First-principles data

YCoRh₂B in P4/mmm / DFT-r2SCAN / N(E_F) 0.31 per eV per atom
VSi in P2₁3 / DFT-r2SCAN / N(E_F) 0.42 per eV per atom
low-temperature Co₃Sn₂ / DFT-r2SCAN / N(E_F) 0.63 per eV per atom
LaMg₂Ni₂ in I4/mmm / DFT-r2SCAN / N(E_F) 0.59 per eV per atom
Ba2PtAu3In4 in P-4m2 / DFT-r2SCAN / N(E_F) 0.51 per eV per atom
PuHgInSb in Pmmm / r2SCAN+rVV10 / N(E_F) 0.68 per eV per atom
ScPt2Zn2 in P21/m / DFT-r2SCAN / N(E_F) 0.38 per eV per atom
Pt₂GaSn in P2₁/m / DFT-r2SCAN / N(E_F) 0.31 per eV per atom